First-principles data

RhPdCuAl (F-43m) by DFT-PBEsol => K0 200 GPa